Q: What does DFT-r2SCAN give for Nb4 Si1 Te4 (space group Pbam)?
A: The magnetization M is 0.00 μB/atom.

Task: estimate the DFT-r2SCAN result for interstitial Be in Pd4Au3 (space group Immm).
Answer: E_b of one added Be atom 0.61 eV, lattice volume expansion due to a single beryllium interstitial 10.7 Å³ and net cell magnetic moment change ΔM for one added Be atom 0.00 μB

Task: estimate the DFT-r2SCAN result for the (021) surface of Al1 Ca1 O4 Y1 (space group Cmcm).
Answer: specific surface energy 1.52 J/m2

Task: estimate the an optimally tuned hybrid with spin-orbit coupling result for ordered Ga₀.₅Al₀.₅As₀.₅P₀.₅ (space group R3m).
Answer: calculated VBM–CBM gap 2.01 eV

Task: estimate the r2SCAN+U result for Fe21O23 (space group P1).
Answer: V/N 10.4 Å³ per atom

Q: What does DFT-r2SCAN give for HfCrCo (space group Amm2)?
A: The magnetization M is 0.70 μB/atom.

Task: estimate the DFT-r2SCAN result for the (0001) surface of In1 Sc1 Te2 (space group R3̄m).
Answer: specific surface energy 0.14 J/m2

Task: estimate the r2SCANh result for Mg4ZrN4 (space group P-1).
Answer: E_f -1.12 eV atom⁻¹

Q: What does DFT-r2SCAN give for Li3 Pu2 Rh4 (space group P3̄m1)?
A: The magnetization M is 1.00 μB/atom.

Task: estimate the DFT-r2SCAN result for Cs3GaO3 (space group P21/c).
Answer: D_calc 5.25 g/cm³, energy relative to competing phases -84 meV/atom and energy of cohesion 3.60 eV atom⁻¹

Q: What does r2SCAN, against HSE06's band edges give for sodium at the yttrium position in Ba2 O5 Y2 (space group C2/m)?
A: The depth of the deepest CTL from the closest band edge is 1.45 eV.

Task: estimate the r2SCAN+U result for spinel CdCr2O4 (space group Fd-3m).
Answer: magnetization M 0.86 μB/atom